Crystal; Space group; Functional; Result
Zr3Co2In2; Cmmm; r2SCAN; "magnitude of the In quadrupole coupling constant 187 MHz; highest In NQR frequency 31.2 MHz"
CaZnSn; #186; r2SCAN; "magnitude of the Zn quadrupole coupling constant 9.01 MHz; highest Zn NQR frequency 2.70 MHz; Sn-site V_zz 3.75 ×10²¹ V/m²; asymmetry parameter of the electric field gradient at Sn 0.00"
Ta2NbSi6; #21; r2SCAN; "magnitude of the Nb quadrupole coupling constant 20.5 MHz; highest Nb NQR frequency 3.18 MHz"
SrBiO3; R-3c; r2SCAN; "magnitude of the Bi quadrupole coupling constant 33.5 MHz; highest Bi NQR frequency 5.59 MHz; O-site V_zz 10.8 ×10²¹ V/m²; asymmetry parameter of the electric field gradient at O 0.09; magnitude of the O quadrupole coupling constant 6.70 MHz; highest O NQR frequency 2.01 MHz"
Cu8Ga2Al; #12; r2SCAN; "magnitude of the Al quadrupole coupling constant 0.841 MHz; highest Al NQR frequency 0.227 MHz"
C9H10ClNO3; #9; r2SCAN+rVV10; "magnitude of the Cl quadrupole coupling constant 70.4 MHz; highest Cl NQR frequency 35.2 MHz"
LiCaBi; #189; r2SCAN+rVV10; "magnitude of the Ca quadrupole coupling constant 1.83 MHz; highest Ca NQR frequency 0.391 MHz"
TaNbW2S8; #25; r2SCAN+rVV10; "magnitude of the Nb quadrupole coupling constant 44.6 MHz; highest Nb NQR frequency 7.43 MHz"